{"compound": "trigonal Co2Pd2Ag5Sn3", "space_group": "No. 156", "method": "PBE", "remark": "doubtful: it includes the strain energy of another functional's geometry", "ΔE_mix vs. P3m1 Co4Ag5Sn3 and P3m1 Pd4Ag5Sn3 [meV per atom]": 2.188}
{"compound": "CoPd3Ag5Sn3", "space_group": "P3m1", "method": "MACE-MPA-0 (machine-learned potential)", "remark": "doubtful: the cell and its end members may not have kept one structure", "ΔE_mix vs. P3m1 Co4Ag5Sn3 and P3m1 Pd4Ag5Sn3 [meV per atom]": 17.56}